DFT results

tetragonal Ni₂TlS₂ (I4/mmm); DFT-PBE; average DOS within approximately ±0.2 eV of the Fermi level 0.958 states/eV per atom; orientationally averaged unscreened plasma frequency 3.826 eV; in-plane Drude plasma frequency 4.396 eV; Drude plasma frequency for light polarized along c 2.293 eV; (ρλ)_avg over directions 11.58 10⁻¹⁶ Ω m²; product of resistivity and electron mean free path in the ab plane 8.936 10⁻¹⁶ Ω m²
hexagonal SnReSe₄ (P6̄m2), sheared by +1.2% between the [112̄0] and [11̄00] axes; rev-vdW-DF2; average DOS within approximately ±0.2 eV of the Fermi level 0.569 states/eV per atom; elastic strain energy 0.169 meV atom⁻¹; τ_shear 0.221 GPa
CoCu (P-6m2); DFT-PBEsol; average DOS within approximately ±0.2 eV of the Fermi level 1.035 states/eV per atom; Fermi velocity averaged over the Fermi surface 3.120 10⁵ m/s; spin polarization ratio near the Fermi energy -67.28 %; largest atomic spin magnetic moment 1.618 μ_B
hexagonal PbBi₅ (P6̄2m), P = 6 GPa; optB88-vdW (remark: doubtful); average DOS within approximately ±0.2 eV of the Fermi level 0.598 states/eV per atom
cubic Ba₂TiMoO₆ (Fm3̄m); DFT (LDA); average DOS within approximately ±0.2 eV of the Fermi level 0.346 states/eV per atom
hexagonal vanadium monoselenide (P6₃/mmc); DFT-PBEsol (remark: not the ground state); average DOS within approximately ±0.2 eV of the Fermi level 0.932 states/eV per atom; spin polarization ratio near the Fermi energy 47.49 %; largest atomic spin magnetic moment 1.787 μ_B
tetragonal Co₂CuAl (P4/mmm); DFT-PBEsol; average DOS within approximately ±0.2 eV of the Fermi level 1.229 states/eV per atom; Fermi velocity averaged over the Fermi surface 1.917 10⁵ m/s; spin polarization ratio near the Fermi energy -73.15 %; largest atomic spin magnetic moment 0.618 μ_B; orientationally averaged unscreened plasma frequency 4.259 eV; in-plane Drude plasma frequency 4.505 eV
In (Fm-3m); DFT-PBEsol; average DOS within approximately ±0.2 eV of the Fermi level 0.427 states/eV per atom; Fermi velocity averaged over the Fermi surface 15.01 10⁵ m/s
trigonal ordered CoPtSi₀.₅Ge₀.₅ (P3m1); DFT-PBE; average DOS within approximately ±0.2 eV of the Fermi level 0.660 states/eV per atom; spin polarization ratio near the Fermi energy -36.20 %; largest atomic spin magnetic moment 0.806 μ_B
HfZrN2 (C2/m); DFT-PBEsol; average DOS within approximately ±0.2 eV of the Fermi level 0.251 states/eV per atom
tetragonal ordered SnCd₀.₅Zn₀.₅O₂ (P4/mmm); DFT-r2SCAN; average DOS within approximately ±0.2 eV of the Fermi level 0.168 states/eV per atom; Voigt–Reuss–Hill shear modulus 35.01 GPa; isotropic Young's modulus in the Voigt–Reuss–Hill (VRH) scheme 96.07 GPa; elastic stiffness c11 175.6 GPa; elastic stiffness c12 99.07 GPa; elastic stiffness c13 97.91 GPa
NbW2Si6 (C222), +2% uniaxial strain along [100]; DFT-PBEsol; average DOS within approximately ±0.2 eV of the Fermi level 0.245 states/eV per atom; elastic strain energy 6.145 meV atom⁻¹; uniaxial stress (tension positive) 7.082 GPa
MnFePtCo5 (Pmmm); DFT-r2SCAN; average DOS within approximately ±0.2 eV of the Fermi level 0.585 states/eV per atom; spin polarization ratio near the Fermi energy -52.56 %; largest atomic spin magnetic moment 3.434 μ_B
hexagonal TaZrN₂ (P6̄m2); DFT-PBE; average DOS within approximately ±0.2 eV of the Fermi level 0.375 states/eV per atom
Sn3CGe2 (I-4m2), +1.5% biaxial strain in the (001) plane; PBEsol+D3; average DOS within approximately ±0.2 eV of the Fermi level 0.190 states/eV per atom
orthorhombic CoAuSn₈ (C222); DFT-PBE; average DOS within approximately ±0.2 eV of the Fermi level 0.431 states/eV per atom; Voigt–Reuss–Hill shear modulus 26.18 GPa; isotropic Young's modulus in the Voigt–Reuss–Hill (VRH) scheme 67.61 GPa; Poisson's ratio νH in the Hill approximation 0.291; longitudinal sound velocity vl (polycrystalline) 3.329 km/s; S-wave velocity of the polycrystalline material 1.808 km/s
tetragonal Pb₂TiNbO₆ (P4/mmm); DFT-PBEsol; average DOS within approximately ±0.2 eV of the Fermi level 0.273 states/eV per atom
hexagonal HfCrN₂ (P6̄m2); DFT-PBEsol (remark: doubtful); average DOS within approximately ±0.2 eV of the Fermi level 0.402 states/eV per atom
cubic MoZn₃ (Pm3̄m), using the TiZn₃ cell parameters; DFT-r2SCAN; average DOS within approximately ±0.2 eV of the Fermi level 0.222 states/eV per atom; Voigt–Reuss–Hill shear modulus 77.63 GPa; isotropic Young's modulus in the Voigt–Reuss–Hill (VRH) scheme 193.2 GPa; elastic stiffness c11 209.7 GPa; elastic stiffness c12 84.26 GPa; elastic stiffness c44 89.55 GPa
Pt2SbAs (P-6m2), -1% biaxial strain in the (0001) plane; DFT-r2SCAN (remark: doubtful: the average over energy may be far from the value at the Fermi level itself, and can even change the other way); average DOS within approximately ±0.2 eV of the Fermi level 0.468 states/eV per atom
cubic CaIn (Pm3̄m), under uniaxial strain of +2% in the [111] direction, other dimensions fixed; LAK; average DOS within approximately ±0.2 eV of the Fermi level 0.435 states/eV per atom; Fermi velocity averaged over the Fermi surface 9.795 10⁵ m/s
orthorhombic Ta₂TiC₃ (Immm), -1.5% biaxial strain parallel to (010); DFT-r2SCAN; average DOS within approximately ±0.2 eV of the Fermi level 0.285 states/eV per atom
hexagonal AlCu (P6̄m2), under uniaxial strain of +2% in the [11̄00] direction, other dimensions fixed; DFT (LDA); average DOS within approximately ±0.2 eV of the Fermi level 0.234 states/eV per atom; Fermi velocity averaged over the Fermi surface 8.306 10⁵ m/s; elastic strain energy 2.897 meV atom⁻¹; uniaxial stress (tension positive) 3.658 GPa
monoclinic ordered Zr₀.₄Ti₀.₆N (C2/m), P = 3 GPa; DFT-r2SCAN; average DOS within approximately ±0.2 eV of the Fermi level 0.398 states/eV per atom